BaSrS₂O₈ (P3̄m1, trigonal) was studied in r2SCAN meta-GGA (remark: doubtful), where its direction-averaged hole mass mh (harmonic mean) equals 2.878 m_0.